Computed values

a Cu2LiP2Y(10-10) slab in P-3m1 (3.4 Å film) was studied in HSE06 hybrid DFT (remark: doubtful: it includes the strain energy of another functional's geometry), where its specific surface energy equals 1.48 J m-2.
Within HISS, an Al2CoNi2(001) slab in I4/mmm (7.2 Å film) (remark: doubtful: it includes the strain energy of another functional's geometry) is found to have a specific surface energy of 2.29 J m-2.
Within HSE06 hybrid DFT, the (11-20) surface of Cd2Zn3S2Se3 in R3m (6.0 Å film) is found to have a specific surface energy of 0.36 J m-2.
Within DFT (PBEsol), an Ag3In2Sn2(001) slab in C2/m (9.6 Å film) is found to have a specific surface energy of 0.48 J m-2.